First-principles data

monoclinic InSr$_4$(100) surface in P2$_1$/c was studied in RPBE, where its E$_{ad}$ of N using RPBE equals -1.22 eV.
The (111) surface of L12 TiCo3 in Pm-3m (slab: large) was studied in RPBE, where its E$_{ad}$ of N using RPBE equals -1.16 eV.
Within RPBE, MgZn2-type Tc$_2$Sc(0001) surface is found to have an E$_{ad}$ of N using RPBE of -0.92 eV, an E$_{ad}$ of O using RPBE of -1.69 eV and a RPBE adsorption energy difference E$_{ads}$(N) − E$_{ads}$(O) of 0.77 eV.
tetragonal Tc$_4$ZrGe$_2$ in P4$_2$/mnm was studied in RPBE (remark: −0.77 eV on another face), where its E$_{ad}$ of N using RPBE equals -1.11 eV.
Within RPBE, rhombohedral B$_6$O(10-14) surface in R-3m is found to have an E$_{ad}$ of N using RPBE of -0.50 eV.
Within RPBE, tetragonal AlFe$_4$Th$_4$Si$_3$(001) surface in P4mm is found to have an E$_{ad}$ of N using RPBE of -1.04 eV.
Within RPBE, orthorhombic ThAs$_2$(210) surface in Pnma is found to have an E$_{ad}$ of N using RPBE of 0.31 eV.
Within RPBE, orthorhombic Ni$_3$Mn$_2$La(010) surface in Cmmm is found to have an E$_{ad}$ of N using RPBE of -0.82 eV.
Within RPBE, monoclinic GaY$_5$Te$_4$(31-2) surface in C2/m is found to have an E$_{ad}$ of N using RPBE of -0.75 eV.
tetragonal Al$_4$MnMgTe$_8$(110) surface in P-4 was studied in RPBE, where its E$_{ad}$ of N using RPBE equals 0.91 eV.
orthorhombic FeZrSi(101) surface in Pnma was studied in RPBE, where its E$_{ad}$ of N using RPBE equals -1.98 eV.
WMo2B2 in Pmmn was studied in RPBE (remark: −1.65 eV on another face), where its E$_{ad}$ of N using RPBE equals -0.78 eV.
Within RPBE, monoclinic Ir$_{15}$Os$_4$Mo$_5$(001) surface in C2/m is found to have an E$_{ad}$ of N using RPBE of -0.22 eV, an E$_{ad}$ of O using RPBE of 0.50 eV and a RPBE adsorption energy difference E$_{ads}$(N) − E$_{ads}$(O) of -0.73 eV.
The (001) surface of Pr12N7F2 in C2/m was studied in RPBE, where its E$_{ad}$ of N using RPBE equals -1.11 eV.
tetragonal VNb$_2$O$_3$(001) surface in P4/mmm was studied in RPBE, where its E$_{ad}$ of N using RPBE equals -2.00 eV.
Within RPBE, the (101) surface of HfCu6Ga6 in Immm is found to have an E$_{ad}$ of N using RPBE of -0.55 eV.
Within RPBE, cubic RuMo$_3$ in Pm-3n (slab: large) is found to have an E$_{ad}$ of N using RPBE of -1.77 eV.
The (210) surface of Sc2SnO in Pnma was studied in RPBE, where its E$_{ad}$ of N using RPBE equals -1.20 eV.
Within RPBE, orthorhombic Ir$_5$Co$_2$Ge(100) surface in Amm2 (slab: large) is found to have an E$_{ad}$ of N using RPBE of -0.75 eV, an E$_{ad}$ of O using RPBE of 0.07 eV and a RPBE adsorption energy difference E$_{ads}$(N) − E$_{ads}$(O) of -0.82 eV.
cubic ZnMo$_6$P in Pm-3 was studied in RPBE (remark: −1.76 eV and −1.46 eV on other faces), where its E$_{ad}$ of N using RPBE equals -1.78 eV.
Within RPBE, orthorhombic La$_3$Ge$_2$Si(010) surface in Pnma is found to have an E$_{ad}$ of N using RPBE of -1.16 eV.
Within RPBE, cubic BiRu$_4$Sc$_3$(110) surface in Im-3m is found to have an E$_{ad}$ of N using RPBE of -1.56 eV.
The (101) surface of YCoGa in Pnma was studied in RPBE, where its E$_{ad}$ of N using RPBE equals -0.91 eV.
orthorhombic Co$_2$P(210) surface was studied in RPBE, where its E$_{ad}$ of N using RPBE equals -0.21 eV.